First-principles data

We ran HSE06 on substitutional CH3 on the S site in a freestanding 2H-WS2 monolayer (remark: the same atoms are lower as another defect; not checked against measurements) and found that its formation energy when neutral (from graphite, H2 gas and α-S) is 3.37 eV.
When As substituting for Se in free-standing monolayer 2H-WSe2 is calculated with rev-vdW-DF2 (remark: depends on the cell's size; a carrier spreads over the cell; a lower bound, as the guest's own compounds aren't counted; not checked against measurements), the formation energy when neutral (W-rich, with As from solid As) is 0.88 eV and the formation energy when neutral (Se-rich, with As from solid As) is 1.62 eV.
When C substituting for S in an isolated 2H-MoS2 monolayer biaxially stretched by 2% is calculated with rev-vdW-DF2 (remark: not checked against measurements), the formation energy when neutral (from graphite and α-S) is 3.73 eV.